First-principles data

## Ba₃Ir₄Sb₄ (space group I-43m)
PBEsol results
volume: 25.0 Å³ per atom